Ir3WO8 (R-3, No. 148) | revPBE | density of states N(E) averaged over approximately EF ± 0.4 eV: 0.317 states/eV per atom
diamond cubic silicon, aluminum at a substitutional site, 1 out of 32 | rSCAN | calculated largest energy gap near the Fermi level: 0.682 eV | calculated E_LUMO − E_HOMO: 0.000 eV; vs observed: undoped Si (diamond structure, Fd-3m): band gap 1.12 eV
CsCl-type cobalt monosilicide(1 1 0) surface, 11.7 Å thick | PBEsol | average nearest-neighbor distance ⟨dNN⟩: 2.330 Å | film thickness measured between the outermost atomic centers: 9.915 Å | minimum distance between any two atoms: 2.266 Å
NbTiCN (P4/mmm, No. 123) | PBE | density of states N(E) averaged over approximately EF ± 0.2 eV: 0.378 states/eV per atom | average band velocity magnitude at EF: 7.229 10⁵ m/s
rock-salt scandium nitride, vanadium substitutional on scandium, 1 out of 16 | PBEsol (remark: doubtful) | density of states N(E) averaged over approximately EF ± 0.4 eV: 0.165 states/eV per atom | electron spin polarization in an energy window around EF: 17.38 %
lithium tetraselenophosphate (I-42m, No. 121) | PET-OMAD-S+D3(BJ) (machine-learned potential) | mean atomic volume: 21.2 Å³/atom
Ni3Fe, (111) film, about 8 Å thick, with Pt for the outermost Ni | AM05 | work function: 5.35 eV
CrSr3N3(0001) surface (P6_3/m, No. 176), 13.0 Å thick | PBEsol (remark: doubtful: a reported test of magnetic order or of stability may not show what is said of it) | work function: 2.51 eV